Within r2SCAN shifted to the HSE06 gap + spin-orbit coupling, trigonal Cs2I3K (space group P-3m1, No. 164) is found to have a refractive index at long wavelengths of 1.71, an electronic permittivity of 2.93, a refractive index at 589 nm of 1.75, a birefringence at long wavelengths of 0.006, a birefringence at 589 nm of 0.006 and a Abbe number of 26.
Within r2SCAN+rVV10 shifted to the HSE06 gap, C12H10N2 (space group Pc) is found to have a refractive index at long wavelengths of 1.92, an electronic permittivity of 3.67, a refractive index at 589 nm of 2.05, a birefringence at long wavelengths of 0.652, a birefringence at 589 nm of 0.883 and an onset of direct absorption at 1 per μm of 3.28 eV.
Within r2SCAN+rVV10 shifted to the HSE06 gap, orthorhombic ISSc (space group Pmmn, No. 59) is found to have a refractive index at long wavelengths of 2.37, an electronic permittivity of 5.61, a refractive index at 589 nm of 2.56, a birefringence at long wavelengths of 0.137, a birefringence at 589 nm of 0.197 and an onset of direct absorption at 1 per μm of 2.85 eV.
Within r2SCAN shifted to the HSE06 gap, tetragonal CuF6MgRh (space group P42nm, No. 102) is found to have a refractive index at long wavelengths of 2.47, an electronic permittivity of 6.12, a refractive index at 589 nm of 0.29, a birefringence at long wavelengths of 0.312, a birefringence at 589 nm of 0.652 and an onset of direct absorption at 1 per μm of 1.38 eV.